Calculated properties

Crystal  Case  Method  Remark  E − E_bulk(rutile, P42/mnm) [meV per cation]
a free-standing (110) film of 4 cation layers cut from rutile (P42/mnm) TiO2  bare  r²SCAN on r²SCAN+rVV10 geometries  not checked against measurements; these methods wrongly put other TiO2 phases below rutile  178.2